DFT results

According to r²SCAN, the (100) surface plane of IrSiTe [P2₁/c, #14] (film thickness 11.5 Å) has an electron affinity χ of 4.80 eV.
According to HSE06, a slab model of the (001) surface of RhTi (approximately 8 Å thick, with Ni on the outermost Rh sites) has a work function of 4.16 eV.